LAK on r2SCAN+rVV10 geometries run on 2H-MoS2 (P63/mmc) with Te on 6.25% of the S sites (2.3×10²¹ cm⁻³), bulk layered crystal, periodic array of neutral dopants, at the undoped r2SCAN+rVV10 lattice, no spin-orbit coupling (remark: not checked against measurements) finished: energy of the lowest split conduction-band-edge level in the doped crystal relative to the undoped edge = -0.066 eV, spectral weight of the lowest level of the split conduction band edge = 79 %, energy shift on doping of the second-lowest component of the split conduction band minimum = 0.038 eV, fraction of conduction-band-edge spectral weight in the second lowest of the split levels = 15 %
DD-r2SCAN run on gallium nitride, In_Ga-Zn_Ga, net spin moment: 1 μB for charge 0, 0 μB for charge -1 finished: (-/0) charge transition level above the VBM = 0.63 eV, (-/0) charge transition level below the CBM = 3.06 eV
RPBE on rescaled r2SCAN geometries run on vanadium aluminum carbide (space group P6₃/mmc), O bound to the V vacancy (remark: not checked against measurements) finished: log₁₀(N_vac/N_host) for a trapped O fraction of 0.5 at T = 100 °C = -7.0, log₁₀(N_vac/N_host) for a trapped O fraction of 0.5 at T = 400 °C = -4.1, log₁₀(N_vac/N_host) for a trapped O fraction of 0.5 at T = 800 °C = -2.8
PBE0-D3(BJ)/SMD//B3LYP-D4 run on aqueous oxidation of the Si-As bond of SiH2(OH)-AsH2 (a cluster model of arsenic-doped silicon) by H2O2 with HF, extra explicit H2O: 3, etchant: 1 M and preassociated, oxidation: multistep (remark: this method missed its lab check; no saddle was found, so a constrained structure stands in for it; in ωB97M-V/SMD it lies below a neighboring minimum, so is no barrier from that side) finished: ΔG_TS1 referenced to the separate reactants (Si–O bond making and H transfer, T = 25 °C) = 66.1 kJ/mol
RPBE//r2SCAN+rVV10 run on α-AlF₃(011̄2) at its sixfold-coordinated site, reaction Al* + 3 F* + 3 H2(g) → Al vacancy + AlH3(g) + 3 HF(g) at a top Al atom (originally bonded to 6 F), surface unit cell of 1.92 nm² (remark: r2SCAN+rVV10 missed its lab check on which materials etch) finished: overall reaction energy per atom removed = 8.12 eV
ωB97M-V//ωB97X-D3(BJ) run on reactant adduct in the vapor-phase ligand-exchange step GaH(C₂H₅)₂ + AlH₃ → GaH₂(C₂H₅) + AlH₂(C₂H₅), S = 0 (remark: not checked against measurements) finished: enthalpy relative to the separated reactants at 298 K = -124.1 kJ/mol
LAK on r2SCAN geometries run on a-In–Ga–Zn–O with cation ratio In:Ga:Zn = 4:2:3, O atom (bonded to 3 In and 1 Zn; 3.70 Å from the defect) at an O vacancy with one H 2.7 Å away (charge -1; as H on metal; the missing O was bonded to 1 In, 1 Ga and 1 Zn; the metals nearest to the vacant site are Zn at 1.8 Å, In at 1.8 Å, In at 2.8 Å, In at 2.9 Å and Ga at 3.1 Å) (remark: such values missed their lab check; a learned potential made the glass; metals trap two of the electrons, and in HSE06 such forms are almost never as stable as charge +1) finished: ¹⁷O C_Q = 2.06 MHz
r2SCAN+rVV10//rev-vdW-DF2 run on H₂O₂* → 2 OH* on CH₂CHCH₂-precovered Ir(111) (2.9 CH₂CHCH₂/nm²), 1.03 nm² surface supercell (remark: the same calculation in rev-vdW-DF2 missed its lab check on clean surfaces' barriers; it binds differently on the clean surface) finished: TS energy shift, covered minus clean surface, gas-referenced = 0.08 eV
HSE06 on r2SCAN geometries run on amorphous In-Ga oxide (In:Ga = 3:1), O atom (bonded to 4 In; 3.99 Å from the defect) at an O vacancy holding one H (charge +1; as H on metal; the missing O was bonded to 4 In; nearest metals In at 2.2 Å, In at 2.4 Å, In at 2.6 Å, In at 2.7 Å and Ga at 2.9 Å) (remark: such values missed their lab check; a learned potential made the glass) finished: ¹⁷O C_Q = -3.07 MHz
r2SCAN+rVV10//rev-vdW-DF2 run on the reaction Ni(Me-amd)* → Ni* + Me-amd* on Al-terminated NiAl(100), Me-amd: N,N'-dimethylacetamidinate (remark: this method puts whole depositions too far uphill) finished: energy change of the surface reaction, each species adsorbed on its own = -0.07 eV
DFT-r2SCAN run on Mg on Ga's site with added H near the interface of Al2O3 on Al0.25Ga0.75N(0001), 3.5 Å into the Al0.25Ga0.75N from interface 1, the Ga face, (0001), of Al0.25Ga0.75N against Al2O3 (remark: one site in one model; its depth differs with its charge; not checked against measurements) finished: E_bind of H (isolated-atom reference, positive = stable against loss of the atom), same charge 0 with and without the atom = 3.77 eV, binding energy relative to an isolated H atom (positive if bound) with the Fermi level at the valence band maximum of Al₀.₂₅Ga₀.₇₅N = 3.77 eV, binding energy relative to an isolated H atom with the Fermi level at midgap of Al₀.₂₅Ga₀.₇₅N (positive = bound) = 2.44 eV, energy released on binding a free H atom with the Fermi level at the bottom of the Al₀.₂₅Ga₀.₇₅N conduction band = 1.00 eV
rev-vdW-DF2 run on amorphous SiO₂ with 4.1 OH/nm², band of the rock of CH3 bonded to C (mixed with the rock of CH3 bonded to N; rock of CH2 bonded to C and N; the higher in wavenumber of 2 such; one mode per cell) at the reacting site after the step O-H* + (O)2Hf(NEtMe)2* → (O)3Hf(NEtMe)* + HNEtMe (earlier: Hf(NEtMe)4 binds at O-H and loses NEtMe as HNEtMe, then the grafted group loses NEtMe as HNEtMe to another O-H), 1.5 nm² supercell (remark: not checked against measurements; one small patch, and a learned potential made the glass; the product may have lower forms) finished: infrared band strength per cell for out-of-plane polarisation = 13 km/mol
rev-vdW-DF2 run on reaction Ti(N(CH3)2)4* → Ti(CH3NCH2)(N(CH3)2)3* + H* on Si/Ti-terminated C54-TiSi2(131) (axes a < b < c) (remark: this method puts whole depositions too far uphill) finished: energy change of the surface reaction, each species adsorbed on its own = -0.34 eV
DFT-PBEsol run on (0001) surface of β-Si₃N₄ bearing 6.0 NH₂ and 6.0 NH per square nanometer, band of the wag of NH2 bonded to Hf and Si (mixed with the twist of NH2 bonded to Hf and Si; the higher in wavenumber of 2 such; one mode per cell) at the reacting site after the step N-HfCl2(NH2)* + NH3 → N-HfCl(NH2)2* + HCl (earlier: HfCl4 binds at N-H and loses Cl as HCl, then NH3 replaces the grafted group's Cl with NH2, releasing HCl), 1.5 nm² supercell (remark: such values missed their lab check in r2SCAN+rVV10; the product may have lower forms) finished: harmonic frequency = 933 1/cm
rev-vdW-DF2 run on AlH₂Br at Al-terminated ZrAl₃(110) (D0₂₃ phase) finished: nearest-neighbor distance from adsorbate Al to surface Al = 2.64 Å, nearest-neighbour Al_ads–Zr_surf distance = 2.84 Å, nearest-neighbour H_ads–Al_surf distance = 1.76 Å, intramolecular Al–Br bond length of the adsorbed species = 2.32 Å, intramolecular Al–H bond length of the adsorbed species = 1.79 Å
optB88-vdW//rev-vdW-DF2 run on COOH* → CO* + OH* on Rh(100) (remark: the same calculation in rev-vdW-DF2 missed its lab check; the saddle is mainly another motion than the bond's breaking) finished: activation energy from the adsorbed reactant = 0.53 eV
r2SCAN+rVV10 run on SiO₂ glass with six Si atoms per OH group (represented by Si₃₆O₇₅H₆), reaction Si-O + CH3OH → Si-OCH3 + H-O of one molecule with one Si-O bond, one typical bond, r = 1.64 Å, θ(Si–O–Si) = 132°, nearest neighbors of attacked Si: 4 O, of leaving O: 2 Si (remark: not checked against measurements; the glass is a bond-switching model; includes a lasting rearrangement of the glass) finished: energy of the pre-reaction complex relative to the gas-phase molecule and the bare glass = -0.45 eV
RPBE on rescaled r2SCAN geometries run on Al₂Sc (space group Fd3̄m), free-standing [110] nanowire (d = 1.19 nm), 33 atoms/cell, cell formula Al₂₂Sc₁₁, 300 K, I ∥ wire axis (remark: not checked against measurements) finished: ballistic conductance Gb = 4.28 G₀, ballistic Landauer conductance per cross-sectional area G/A = 0.292 ×10¹⁵ S/m², bulk-normalized ballistic conductance per area = 0.547, bulk-normalized conductivity (CRTA, same τ as bulk) = 0.267, percentage of ballistic conductance carried by majority-spin electrons = 59 %
PBEsol on HSE06 geometries run on ZrSiO4 (space group I41/amd), La on Zr's site next to interstitial H, charge +1, spin 1/2, about C1 symmetry, nucleus: Si with 4 O at 1.61 to 1.67 Å, 2.99 Å from the atom with the most spin (remark: this charge is never the stable one) finished: spin density integrated over the atom's Voronoi cell = -0.003 electrons
DFT-r2SCAN run on In-Ga-O in the amorphous phase (In:Ga at. ratio 2:1), In atom (bonded to 5 O; to 6 O without the defect; 2.87 Å from the defect) at an O vacancy with one H 4.1 Å away (charge -1; as H on metal; the missing O was bonded to 1 In and 2 Ga; the metals nearest to the vacant site are In at 1.6 Å, In at 1.6 Å, In at 2.9 Å, In at 3.2 Å and Ga at 3.5 Å) (remark: not checked against measurements; a learned potential made the glass; metals trap two of the electrons, and in HSE06 such forms are almost never as stable as charge +1; without the cell's charged background, about 0.2 eV higher per unit of positive charge; with the core hole its sign may differ) finished: initial-state In 1s core-level binding energy shift relative to the In average in the defect-free film = 0.81 eV, defect-induced initial-state shift in the In 1s binding energy of the same atom = 0.22 eV
LAK on r2SCAN geometries run on a-In–Ga–Zn–O with cation ratio In:Ga:Zn = 3:1:1, O atom (bonded to 1 In, 2 Ga and 1 Zn at 1.92 to 2.20 Å), no defects, quench #7 (remark: such values missed their lab check; a learned potential made the glass) finished: ¹⁷O C_Q = 3.42 MHz
BEEF-vdW on rev-vdW-DF2 geometries run on adsorbate-free Al(111) surface, ordered monolayer of the thiol C4H10S (R-SH → RS* + ½ H2, R = butyl), packing density 4.15 molecules/nm², 2 per supercell (remark: not checked against measurements; a thicker slab binds a little more weakly) finished: per-molecule reaction energy ΔEr (from the uncoated surface and gaseous reactant, ΔEr < 0 favorable) = -1.25 eV
r2SCAN+rVV10 run on amorphous InGaZnO₄ with 6.9 OH/nm², band of the bend of OH bonded to Ga and In (one mode per cell) at the reacting site after the step O-HfCl3* + H2O → O-HfCl2(OH)* + HCl (earlier: HfCl4 binds at O-H and loses Cl as HCl), 1.2 nm² supercell (remark: one small patch, and a learned potential made the glass; other bonds also changed, which the equation doesn't show; the product may have lower forms) finished: proportion of the band due to the named motion = 74 %
PBEsol ΔSCF on HSE06 geometries run on SiO2 on 4H-SiC(11-20), Si atom (bonded to 2 O at 1.63 to 1.77 Å and 2 C at 1.86 to 1.88 Å; 3.2 Å from the defect's centre; 0.7 Å into the 4H-SiC from the interface) at a Si vacancy (charge +1; spin moment 1 μB; 0.7 Å into the 4H-SiC from the interface) in a stack (remark: atoms' shifts narrowly missed their lab check; one small model of the interface; the mean of any spin-split line; includes a wider rearrangement of the stack; atoms move off their sites; the frozen core made Si's shifts 12% too large in test molecules) finished: Si 2p BE shift (reference: mean peak position inside defect-free 4H-SiC) = 2.03 eV
ωB97M-V/C-PCM//B3LYP-D4 run on the aqueous cleavage of the Si-O bond of Si(OH)3-OH by OH⁻, 2 further explicit waters, etchant at 1 mol/L, associative path (remark: this method missed its lab check) finished: Δ‡G at 25 °C (greatest increase from the reactants or any preceding local minimum) = 44.0 kJ/mol, log10 of the Eyring rate constant per bond (s⁻¹) at 25 °C and 1 M etchant = 5.1
RPBE on rescaled r2SCAN geometries (VASP) run on Au (space group Fm-3m), Au vacancy at the coherent twin boundary on (111) (remark: not checked against measurements) finished: segregation energy at the site closest to the fault plane (negative = bound) = 0.029 eV, ΔE_seg (most favorable site near the fault, negative = segregation favored) = 0.014 eV
HSE06 on r2SCAN geometries run on amorphous Ga-Zn oxide (Ga:Zn = 1:1), O atom (bonded to 3 Zn; 3.28 Å from the defect) at interstitial H (charge +1; as a hydroxyl; nearest metals Zn at 2.4 Å, Zn at 2.5 Å, Zn at 2.5 Å, Ga at 3.0 Å and Zn at 3.0 Å) (remark: such values missed their lab check; a learned potential made the glass) finished: ¹⁷O C_Q = 5.73 MHz
RPBE//r2SCAN+rVV10 run on diamond(111), with one H on each top C atom, after replacing 13.7 H per nm² by F, removal of one surface atom as CF(g), surface unit cell of 0.88 nm² (remark: not checked against measurements; an upper bound) finished: minimum removal energy over the sites sampled, any ligands coming from the surface = 8.11 eV
ωB97X-D3(BJ) run on gas-phase protonolysis TS for RuClF₄ + HCl → RuCl₂F₃ + HF, multiplicity 4 finished: interatomic distance R(H-F) of the incipient bond = 1.29 Å, MBO of the forming H–F bond = 0.29
PBE0-D3(BJ)//ωB97X-D3(BJ) run on gas-phase metathesis CpNi(C₃H₅) + SiCl₄ → CpNiCl + SiCl₃CH₂CHCH₂ (remark: not checked against measurements) finished: H(TS) − H(separated reactants) at 298 K on the triplet (S = 1) surface = 101.8 kJ/mol
r2SCAN molecular dynamics run on fluorinated monoclinic HfO2(-111), with 18.3 F per nm², one impact of a neutral 25 eV Kr atom, incident along the normal, on a line that passes 1.14 Å from F 1.0 Å above the top and 1.30 Å from Hf 0.5 Å below the top, slab at 0 K, depths below the host's highest atom, negative above it (remark: the total energy wasn't well conserved; one trajectory, not a mean) finished: substrate kinetic energy Ek at 55.2 fs = 8.39 eV, substrate kinetic energy Ek at 74.2 fs = 8.16 eV, substrate kinetic energy Ek at 134.2 fs = 7.86 eV, substrate kinetic energy Ek at 181.8 fs = 8.39 eV, substrate kinetic energy Ek at 205.8 fs = 9.23 eV, substrate kinetic energy Ek at 253.8 fs = 9.08 eV
r2SCAN on HSE06 geometries run on aluminum nitride, Ga_Al-Va_N, charge 0, spin 1/2, about C1 symmetry, nucleus: N with 4 Al at 1.88 to 1.90 Å, 4.79 Å from the atom with the most spin (remark: in a test radical the isotropic part was over 25% off the all-electron value) finished: isotropic hyperfine parameter A_iso of ¹⁴N = 18.1 MHz, nitrogen-14 anisotropic hyperfine parameter (A∥ − a)/2 = 1.86 MHz